When Y2Cu2O5 in Pmmn is calculated with r2SCAN+U, the calculated least direct gap is 1.41 eV.

When the (110) surface of NiScSb in No. 216 (non-spin-polarized) is calculated with r2SCAN (remark: perhaps lowered by a distortion), the surface energy is 0.30 J/m².

We ran r2SCAN+U on ScNi2ErO5 in No. 26 and found that its formation energy is -2.46 eV per atom.

We ran r2SCAN+U+rVV10 on CoMo2F12 in P-1 and found that its volume is 12.9 Å³ per atom.

When Au3Mn2Sb3 in No. 1 is calculated with r2SCAN+rVV10, the formation energy is -0.16 eV per atom.

We ran r2SCAN on ZrGe2N4 in P21/m and found that its volume is 13.0 Å³ per atom.

We ran diffusion Monte Carlo on cohesion (with LDA's fixed nodes, against r2SCAN+rVV10) on TeO2F2 in No. 14 and found that its correction by diffusion Monte Carlo to the cohesive energy is -0.43 eV per atom.

We ran r2SCAN on Mn8Pr4GeSi3C4 in No. 6 (remark: 4f moments left out) and found that its magnetic moment is 0.00 μB per atom.

When WSb2Se5 in No. 1 is calculated with r2SCAN+rVV10, the formation energy is -0.36 eV per atom.

When Sc4CS3 in C2/c is calculated with r2SCAN, the formation energy is -1.87 eV per atom.

When RuCrO5 in No. 71 is calculated with r2SCAN+rVV10, the magnetic moment is 0.00 μB per atom.

We ran PBEsol on Cr6CN3 in No. 146 and found that its bulk modulus is 325 GPa.